Simulation summary

At the DFT-r2SCAN level, KUF6 [R-3, #148] (remark: doubtful; without LO-TO splitting) shows a highest zone-center phonon frequency of 595 cm-1.
According to DFT-HSE06, TiNb2Pb [P42/mmc, #131] (remark: without LO-TO splitting) has a highest zone-center phonon frequency of 258 cm-1.
According to DFT-PBEsol, Sn3SeTe2 [P-3m1, #164] (ε_[0001] = -0.5%, uniaxial) (remark: without LO-TO splitting) has a highest zone-center phonon frequency of 142 cm-1.
According to MACE-MPA-0 (machine-learned potential), ordered Ta0.25Nb0.75As [Cm, #8] (remark: without LO-TO splitting) has a highest zone-center phonon frequency of 247 cm-1.